Computed values

In4GeSe4 (Pa-3); r2SCAN+rVV10; band centre from the valence band top (filled shells, Ge 4p): -1.92 eV; electrons per atom (filled shells, Se 4p): 4.5; band centre from the valence band top (filled shells, Se 4p): -2.26 eV